{"formula": "cadmium mercury zinc sulfide Cd₂Hg₃Zn₃S₈", "sg": "P4̄, #81", "case": "Al_Zn center (site 1 of 2), 1 in 6", "xc": "r²SCAN", "substitution energy [eV]": -0.2}
{"formula": "Fe-Ga compound Fe₅Ga₃", "sg": "Cmmm, #65", "case": "Co_Fe center (site 3 of 3), 1 in 20", "xc": "PBEsol", "density of states within about 0.4 eV of the Fermi level [states/eV per atom]": 0.921, "spin polarisation near the Fermi level [%]": -58.11, "net spin moment of the cell [μB]": 36.56, "largest spin moment on one atom [μB]": 2.284}